First-principles data

With r²SCAN+rVV10, we obtain for Pb₂Sb₂O₇ (Imma, orthorhombic) a hole mass (harmonic mean over directions) of 1.625 m_e.
With TASK, we obtain for Mg₆GeO₈ (Fm-3m, cubic) a hole mass (harmonic mean over directions) of 1.377 m_e.
Calculations on SrPH (R3m) with rMGGAC yield a hole mass (harmonic mean over directions) of 0.397 m_e.
With r2SCAN, we obtain for La₄Te₂Se₂HF₃ (Cm, monoclinic) (remark: doubtful) a hole mass (harmonic mean over directions) of 0.591 m_e.
With r²SCAN+rVV10, we obtain for SnNaBr₃ (Cmc2₁, orthorhombic) (remark: doubtful) a hole mass (harmonic mean over directions) of 1.258 m_e.
With r2SCAN, we obtain for NbGaO₄ (Pnc2, orthorhombic) a hole mass (harmonic mean over directions) of 2.153 m_e.
With EV93, we obtain for In₆P₃As₂Sb (Pmm2, orthorhombic) a hole mass (harmonic mean over directions) of 0.113 m_e.
With BLYP, we obtain for HfNF (R-3m, rhombohedral) a hole mass (harmonic mean over directions) of 1.439 m_e.
Calculations on TiSi4C5 (I-4) with r2SCAN (remark: doubtful) yield a hole mass (harmonic mean over directions) of 1.183 m_e.
With r²SCAN+D3(BJ), we obtain for ordered SbSeBr₀.₂₅Cl₀.₇₅ (P3m1, trigonal) a hole mass (harmonic mean over directions) of 1.009 m_e, a highest zone-centre vibration of the computed cell of 222.8 cm⁻¹ and an energy of mixing from SbSeCl and SbSeBr in the P3m1 structure of 0.838 meV/atom.
Calculations on ordered CsCuTe₀.₇₅Se₀.₂₅ (Cm, monoclinic) with PBEsol (remark: doubtful) yield a hole mass (harmonic mean over directions) of 0.516 m_e.
Calculations on TlKSrO₂ (C2/m, monoclinic) with rVV10 (remark: doubtful) yield a hole mass (harmonic mean over directions) of 1.674 m_e.